Simulation summary

With transition-state theory on HSE06-D3(BJ)//r2SCAN+rVV10, we obtain for tricarbonyl(trimethylenemethane)ruthenium adsorbed on a full inhibitor layer of HCOOH (bound by HCOOH + OH* → CHO2* + H2O; 1.4 per nm²), less one molecule per cell, on SiOCH model surface of methylated a-SiO2 (2.8 Si-CH3/nm², 1.4 OH/nm²) (1.45 nm² supercell, gas pressure 10 Pa) (remark: not checked against measurements; one patch of a glass that a learned potential made; the slab may have a lower form; with estimated vibrations) a log10 of the equilibrium fractional coverage by the intact molecule at 250 °C, ignoring reactions of -8.8.
Calculations on tetrakis(dimethylamido)molybdenum adsorbed on a full inhibitor layer of bis(dimethylamino)dimethylsilane (bound by SiMe2(NMe2)2 → SiC4H12N* + C2H6N*; 1.3 per nm²) on pristine W(110) (1.48 nm² supercell, gas pressure 10 Pa) with transition-state theory on rev-vdW-DF2//r2SCAN+rVV10 (remark: not checked against measurements; with estimated vibrations) yield a log10 of the equilibrium fractional coverage by the intact molecule at 250 °C, ignoring reactions of -10.1.
With transition-state theory on r2SCAN+rVV10, we obtain for bis(tert-butylimido)bis(dimethylamido)molybdenum adsorbed on a full inhibitor layer of aniline (bound by aniline → C6H6N* + ½ H2; 2.6 per nm²) on pristine Mo(110) (1.54 nm² supercell, gas pressure 10 Pa) (remark: not checked against measurements; with estimated vibrations) a log10 of the equilibrium fractional coverage by the intact molecule at 250 °C, ignoring reactions of -7.6.
With transition-state theory on rev-vdW-DF2//r2SCAN+rVV10, we obtain for dimethylbis(methylcyclopentadienyl)hafnium adsorbed on a-Si3N4 with 4.3 NH2/nm² and 4.3 NH/nm² (2.33 nm² supercell, gas pressure 10 Pa) (remark: not checked against measurements; one patch of a glass that a learned potential made; the slab has a lower form) a log10 of the equilibrium fractional coverage by the intact molecule at 250 °C, ignoring reactions of -7.6.
Calculations on bis(cyclopentadienyl)cobalt adsorbed on a full inhibitor layer of acetylacetone (enol) (bound by Hacac → C5H7O2* + ½ H2; 2.7 per nm²), less one molecule per cell, on pristine Cu(111) (1.48 nm² supercell, gas pressure 10 Pa) with transition-state theory on rev-vdW-DF2//r2SCAN+rVV10 (remark: not checked against measurements; with estimated vibrations) yield a log10 of the equilibrium fractional coverage by the intact molecule at 250 °C, ignoring reactions of -3.3.
With transition-state theory on HSE06-D3(BJ)//r2SCAN+rVV10, we obtain for HfI4 adsorbed on a full inhibitor layer of butanethiol (bound by BuSH + OH* → C4H9S* + H2O; 3.3 per nm²), less one molecule per cell, on a-HfO2 with a surface OH coverage of 6.7 per nm² (1.19 nm² supercell, gas pressure 10 Pa) (remark: not checked against measurements; one patch of a glass that a learned potential made; with estimated vibrations) a log10 of the equilibrium fractional coverage by the intact molecule at 250 °C, ignoring reactions of 0.0.
With transition-state theory on optB88-vdW//r2SCAN+rVV10, we obtain for tricarbonyl(trimethylenemethane)ruthenium adsorbed on a full inhibitor layer of benzaldehyde (bound by benzaldehyde → C7H5O* + ½ H2; 2.5 per nm²) on bare Ru(0001) (1.57 nm² cell, gas at 10 Pa) (remark: not checked against measurements; with estimated vibrations) a log10 of the equilibrium fractional coverage by the intact molecule at 250 °C, ignoring reactions of -6.2.
With transition-state theory on rev-vdW-DF2//r2SCAN+rVV10, we obtain for benzotriazole adsorbed on a-Al2O3 with a surface OH coverage of 7.2 per nm² (1.11 nm² supercell, gas pressure 10 Pa) (remark: not checked against measurements; includes a surface proton's move; one patch of a glass that a learned potential made; the slab has a lower form) a log10 of the equilibrium fractional coverage by the intact molecule at 250 °C, ignoring reactions of -1.5.
With transition-state theory on r2SCAN+rVV10, we obtain for TiCl4 adsorbed on a full inhibitor layer of aniline (bound by aniline → C6H6N* + ½ H2; 4.5 per nm²), less one molecule per cell, on pristine TiN(100) (1.78 nm² supercell, gas pressure 10 Pa) (remark: not checked against measurements; with estimated vibrations) a log10 of the equilibrium fractional coverage by the intact molecule at 250 °C, ignoring reactions of 0.0.